Crystal  Symmetry  Method  Remark  Result
tetragonal Co₂Pt₅Ni  I4/mmm  PBEsol  -  excess enthalpy over a mechanical mixture of Pm3̄m Ni₃Co and Pm3̄m Pt₃Co -12.78 meV per atom; polycrystalline Poisson's ratio ν (Hill average) 0.301; polycrystalline longitudinal elastic wave velocity v_l 4.871 km s⁻¹; transverse acoustic velocity v_T in polycrystalline form 2.600 km s⁻¹; elastic Debye temperature θ_D 362.8 K
Ni5PtCo2  I4/mmm  OFR2  doubtful: it includes the strain energy of another functional's geometry  excess enthalpy over a mechanical mixture of Pm3̄m Ni₃Co and Pm3̄m Pt₃Co -6.088 meV per atom